DFT results

Task: estimate the r2SCAN+rVV10 result for K4HgAs2 in R-3m.
Answer: potassium 3p occupation number per atom 6.0, normalized first moment of the occupied K 3p projected density of states about the VBM -14.48 eV, mercury 5d occupation number per atom 9.9, normalized first moment of the occupied Hg 5d projected density of states about the VBM -7.04 eV, arsenic 4s occupation number per atom 1.8 and normalized first moment of the occupied As 4s projected density of states about the VBM -9.36 eV